Computed values

Q: What does DFT (PBEsol) give for Ba3Sr3As2PBr3 [Cm]?
A: The volume is 34 Å³/atom.

Task: estimate the DFT (PBEsol) result for rhombohedral CsRbHCl [R3m, rhombohedral].
Answer: calculated bandgap energy 3.1 eV

Q: What does DFT (PBEsol) give for hexagonal Ta₂Hf₂MoP₅ [P6̄m2, hexagonal] (cell parameters taken from Ta₂Nb₂MoP₅)?
A: The calculated bandgap energy is 0.0 eV.

Q: What does DFT (r2SCAN) give for NiSi2 [Fm-3m] (+1.5% biaxial strain in the (110) plane) (remark: without LO-TO splitting)?
A: The highest-frequency Γ mode without LO–TO splitting is 336 cm^-1.

Task: estimate the DFT (r2SCAN) result for tetragonal HfFeGa₅ [P4/mmm, tetragonal] (uniaxial [100] strain of -2.4%).
Answer: lowest optical phonon frequency at Γ (imaginary shown as negative) 98.41 cm^-1

Task: estimate the hybrid DFT (HSE06) result for monoclinic Lu₄PAsBiSb [P2/m, monoclinic].
Answer: mean density of states in a window of roughly ±0.2 eV centred on EF 0.096 states/eV per atom, shear modulus (VRH average) 50.28 GPa, VRH-averaged elastic modulus E 123.0 GPa, Poisson's ratio from the Hill-averaged bulk and shear moduli 0.223, longitudinal acoustic velocity (polycrystalline average) 3.898 km/s and polycrystalline transverse sound velocity 2.328 km/s

Task: estimate the hybrid DFT (HSE06) result for tetragonal Ni₄BC [P4/mmm, tetragonal] (cell parameters taken from Ag₄BC) (remark: doubtful: the run may have ended in a false, metastable or unconverged electronic or spin state).
Answer: mean density of states in a window of roughly ±0.2 eV centred on EF 0.236 states/eV per atom

Task: estimate the PET-OMat-S (machine-learned potential) result for tetragonal MoPd₈ [I4/mmm, tetragonal].
Answer: shear modulus (VRH average) 72.04 GPa, VRH-averaged elastic modulus E 190.8 GPa, elastic modulus C11 290.5 GPa, elastic modulus C12 98.07 GPa, elastic modulus C13 152.8 GPa and elastic modulus C33 240.3 GPa

Q: What does DFT (PBEsol) give for monoclinic Nb₂CoIr₃ [C2/m, monoclinic] (remark: doubtful: the cell and its end members may not have kept one structure)?
A: The energy of mixing ΔE_mix (reference states: NbCo₂ and NbIr₂, both in space group Fd3̄m) is -71.74 meV atom⁻¹.

Q: What does DFT (PBEsol) give for monoclinic Ba₄PI₄Br [C2/m, monoclinic] (-0.8% biaxial strain parallel to (100))?
A: The volume is 43 Å³/atom.

Task: estimate the r2SCAN+SOC result for Sc2TiN3 [P-3m1].
Answer: mean density of states in a window of roughly ±0.2 eV centred on EF 0.224 states/eV per atom

Task: estimate the DFT (r2SCAN) result for hexagonal CsLuO₂ [P6₃/mmc, hexagonal].
Answer: volume 18 Å³/atom